GST-124 (GeSb2Te4) (#160), Co_Ge, sublattice concentration 1/4 / optB88-vdW (remark: doubtful: it includes the strain energy of another functional's geometry) / substitution energy E_sub: 1.83 eV
Y3Pt8Cu (P1), neutral O interstitial, 36-atom cell / r2SCAN / D(E) averaged from about 0.4 eV below to about 0.4 eV above EF: 0.497 states/eV per atom
Ta9V3Nb2 (#1) / HSE06 / D(E) averaged from about 0.4 eV below to about 0.4 eV above EF: 1.105 states/eV per atom / energy of mixing ΔE_mix (reference states: Ta6Nb and V6Nb, both in space group R-3): 33.35 meV per atom
ZrCuIn (#216) / r2SCAN (remark: doubtful: two programs disagree under PBEsol) / refractive index at 193 nm: 1.369 / imaginary part of the refractive index at 193 nm: 2.446
Ba3Mg2Cu2Sb4 (P-3m1) / r2SCAN / unit-cell parameter a: 4.680 Å / cell length c: 17.76 Å
MgScZr2 (#99), (110) slab, 8.9 Å thin film / PBEsol / calculated bandgap energy: 0.00 eV
Rh6CuAl5 (Cmmm), (010) surface, 6.3 Å film / HSE06 / D(E) averaged from about 0.2 eV below to about 0.2 eV above EF: 0.262 states/eV per atom
Mg3AuZn8 (#8), Zn_Mg^{×} (next to 1 Au, 3 Mg and 12 Zn), supercell size: 36 atoms / r2SCAN / average displacement of first-nearest-neighbor atoms away from the defect site: -0.014 Å / largest displacement magnitude among host-lattice atoms: 0.053 Å